Compound & Symmetry & System & Functional & Threshold energy for strong absorption (10 per micrometer) [eV] & Power reflection coefficient at 589 nm [%] & 589 nm refractive index & Extinction coefficient k at 589 nm & 193 nm refractive index & Extinction coefficient k at 193 nm \\
\hline
AgBC$_{4}$N$_{4}$ & P$\bar{4}$3m, cubic & (001)-plane biaxial strain: +0.8% & r²SCAN+rVV10 & 4.669 & 6.164 & 1.661 & 0.000 & 1.615 & 0.007 \\